Simulation summary

Formula & Space group & Case & Functional & Remark & γ_surf [J/m²] \\
\hline
tetragonal Ti3Nb2Ru5 & P4/mmm, #123 & (110) face, 6.5 Å slab & PBEsol & - & 2.61 \\
hexagonal Y2Pt3Cu & P63/mmc, #194 & (10-10) face, 9.4 Å slab & HISS & doubtful: it includes the strain energy of another functional's geometry & 1.71 \\
orthorhombic Mg8Pt2Bi3 & Cmmm, #65 & (100) face, 13.4 Å slab & HSE06 & doubtful: it includes the strain energy of another functional's geometry & 0.52 \\
RbLi2F3 & Immm & (100) surface, 3.8 Å film & mBEEF & doubtful: it includes the strain energy of another functional's geometry & 0.43 \\
cubic MgRuNiGa & F-43m, #216 & (110) face, 6.3 Å slab & r²SCAN & - & 1.76 \\
MgGa2SiN4 & I-42m & (100) surface, 6.8 Å film & PBEsol & - & 3.31 \\
Ni4Zn & I4/m & (101) surface, 8.9 Å film & optPBE-vdW & doubtful: it includes the strain energy of another functional's geometry & 2.27 \\
rhombohedral Y2PtTe & R3m, #160 & (11-20) face, 8.3 Å slab & r²SCAN & - & 1.04 \\
rhombohedral Y4Zn3Al & R-3m, #166 & (10-10) face, 5.8 Å slab & LDA & doubtful: it includes the strain energy of another functional's geometry & 1.53 \\
LiTlZnSe2 & C2/m & (010) surface, 4.1 Å film & LDA & doubtful: it includes the strain energy of another functional's geometry & 0.44 \\
monoclinic MgHg2SeTe2 & Cm, #8 & (010) face, 4.5 Å slab & r²SCAN & - & 0.19 \\
tetragonal Ba2NbO4 & I4/mmm, #139 & (001) face, 6.6 Å slab & r²SCAN & - & 0.45 \\
tetragonal SrSiAs2 & I-42d, #122 & (110) face, 10.1 Å slab & PET-OMAD-S (machine-learned potential) & - & 0.55 \\
tetragonal Ir5CuAl4 & P4/mmm, #123 & (110) face, 8.4 Å slab & HSE06 & doubtful: it includes the strain energy of another functional's geometry & 2.49 \\
NbRu2Al & P4/mmm & (110) surface, 6.5 Å film & MACE-MPA-0 (machine-learned potential) & - & 2.10 \\
NbW3 & Fm-3m & (110) surface, 9.0 Å film & HSE06 & doubtful: it includes the strain energy of another functional's geometry & 3.45 \\
orthorhombic YZn2Ge2 & Cmcm, #63 & (001) face, 6.0 Å slab & r²SCAN & - & 1.17 \\
orthorhombic ZrGe3 & Cmcm, #63 & (001) face, 11.5 Å slab & PBEsol+D3(BJ) & - & 1.68 \\
pyrite PdN2 & Pa-3 & (001) surface, 7.3 Å film & HSE06 & doubtful: it includes the strain energy of another functional's geometry & -1.61 \\
cubic Ti2MoPd & Fm-3m, #225 & (110) face, 4.4 Å slab & HSE06 & doubtful: it includes the strain energy of another functional's geometry & 2.23 \\
trigonal Sr2PtIn6 & P-3m1, #164 & (10-10) face, 22.8 Å slab & HSE06 & doubtful: it includes the strain energy of another functional's geometry & 0.52 \\
tetragonal CaIr2In7 & I4/mmm, #139 & (100) face, 9.1 Å slab & PBEsol & - & 0.93 \\
La2Pd6Al & R-3m & (10-11) surface, 9.6 Å film & HSE06 & doubtful: it includes the strain energy of another functional's geometry & 1.11 \\
MgZrPd2 & Fm-3m & (110) surface, 6.9 Å film & PBEsol & - & 1.46 \\